DFT results

VSnS3Se (space group P21/m), sheet, 2 layers; r²SCAN+rVV10; magnetization M: 0.16 μ_B/atom
WMoS4, 2D form; HSEsol; calculated electronic band gap: 2.20 eV